Calculated properties

| Crystal | Space group | System | Theory | Remark | Result |
|---|---|---|---|---|---|
| HfO2 | Pca21 | Sc on Hf's site next to Ta on Hf's site | r²SCAN | some electrons of Sc_Hf–Ta_Hf(-6) may be the host's own; Sc_Hf–Ta_Hf(-6) may not be converged | metastable (6-/7-) charge transition level above the VBM 5.21 eV |
| wurtzite AlN | - | C_N-O_N complex | HSE | - | metastable (1-/2-) charge transition level above the VBM 5.44 eV; metastable (1-/2-) charge transition level below the CBM 0.16 eV |
| beta-Ga2O3 | - | N_O-V_O complex | HSE | - | metastable (1+/0) charge transition level above the VBM 3.53 eV; metastable (1+/0) charge transition level below the CBM 0.65 eV; metastable (0/1-) charge transition level above the VBM 2.87 eV; metastable (0/1-) charge transition level below the CBM 1.32 eV |
| 4H-SiC | P63mc | Ti_Si-F_i complex | HSE | - | metastable (1+/0) charge transition level above the VBM 2.42 eV; metastable (1+/0) charge transition level below the CBM 0.72 eV; metastable (0/1-) charge transition level above the VBM 0.09 eV; metastable (0/1-) charge transition level below the CBM 3.05 eV |
| rutile GeO2 | P42/mnm | V_O defect | r²SCAN | - | metastable (2+/1+) charge transition level above the VBM 1.69 eV; metastable (1+/0) charge transition level above the VBM 1.58 eV |
| monoclinic ZrO2 | - | Mg_Zr-Si_Zr complex | HSE | - | metastable (1-/2-) charge transition level above the VBM 1.29 eV; metastable (1-/2-) charge transition level below the CBM 3.91 eV |
| hafnium zirconium oxide HfZrO4 | Pc | W_Hf-V_Zr complex, an ordered alloy | HSE | a level of W_Hf–v_Zr may be missing | metastable (5-/6-) charge transition level above the VBM 5.38 eV; metastable (5-/6-) charge transition level below the CBM 0.21 eV |
| cassiterite (SnO2) | - | V_Sn-H_i complex | HSE | the host may rearrange around v_Sn–H_i(0); v_Sn–H_i can rearrange into a lower defect | metastable (0/1-) charge transition level above the VBM 2.08 eV; metastable (0/1-) charge transition level below the CBM 0.76 eV |
| zincite (ZnO) | - | V_O defect | HSE | - | metastable (2+/1+) charge transition level above the VBM 1.90 eV; metastable (2+/1+) charge transition level below the CBM 0.63 eV; metastable (1+/0) charge transition level above the VBM 1.36 eV; metastable (1+/0) charge transition level below the CBM 1.17 eV |
| wurtzite GaN | P63mc | As_N-F_i complex | HSE | the host may rearrange around As_N–F_i(+1); As_N–F_i can rearrange into a lower defect | metastable (2+/1+) charge transition level above the VBM 0.49 eV; metastable (2+/1+) charge transition level below the CBM 2.71 eV; metastable (1+/0) charge transition level above the VBM 1.63 eV; metastable (1+/0) charge transition level below the CBM 1.57 eV |
| indium gallium zinc oxide InGaZnO4 | P2/m | Si_Ga-V_Ga complex, an ordered alloy | PBE0 | Si_Ga–v_Ga can rearrange into a lower defect | metastable (1-/2-) charge transition level above the VBM 1.76 eV |
| ZB InP | - | N_P-V_In complex | r²SCAN | N_P–v_In(+3) can rearrange into a lower defect; the host may rearrange around N_P–v_In(+3); N_P–v_In can rearrange into a lower defect | metastable (3+/2+) charge transition level above the VBM 0.25 eV |
| hexagonal La2O3 | P-3m1 | Ge on La's site | HSE | - | metastable (1+/0) charge transition level above the VBM 4.03 eV; metastable (1+/0) charge transition level below the CBM 1.27 eV; metastable (0/1-) charge transition level above the VBM 2.75 eV; metastable (0/1-) charge transition level below the CBM 2.56 eV; metastable (1-/2-) charge transition level above the VBM 4.80 eV; metastable (1-/2-) charge transition level below the CBM 0.51 eV |
| α-quartz SiO2 | P3221 | Hf_Si-S_O complex | HSE | - | metastable (0/1-) charge transition level above the VBM 7.24 eV; metastable (0/1-) charge transition level below the CBM 0.54 eV |
| sapphire (Al2O3) | - | N_O-Y_Al complex | r²SCAN | - | metastable (2+/1+) charge transition level above the VBM 0.32 eV |
| zinc-blende ZnTe | - | N_Te-H_i complex | r²SCAN | the host may rearrange around N_Te–H_i(-2) | metastable (1-/2-) charge transition level above the VBM 1.38 eV |